When LaMn2Si2 [I4/mmm] is calculated with DFT-r2SCAN, the net magnetic moment is 0.00 μB/atom. In experiments on it, the saturation moment per atom is 0.616 μB (ThCr2Si2 type, powder, 4.2 K, at 20 kOe, Faraday method).